Ti2RhAl5 (No. 65) by HSE06 hybrid DFT → mean density of states in a window of roughly ±0.2 eV centred on EF 0.454 states/eV per atom
NiTe (No. 166) by r2SCAN+rVV10 → mean density of states in a window of roughly ±0.2 eV centred on EF 0.663 states/eV per atom, ⟨vF⟩ 5.127 10⁵ m/s
SnSi2CGe2 (No. 119) by MS-B86bl (remark: doubtful) → mean density of states in a window of roughly ±0.2 eV centred on EF 0.298 states/eV per atom
ZrNi2Sn (No. 194) by DFT (PBEsol) → mean density of states in a window of roughly ±0.2 eV centred on EF 0.684 states/eV per atom, isotropic shear modulus μ (Hill approximation) 71.42 GPa, polycrystalline Young's modulus (Hill) 186.8 GPa, single-crystal elastic constant C11 268.4 GPa, single-crystal elastic constant C12 134.5 GPa, single-crystal elastic constant C13 103.4 GPa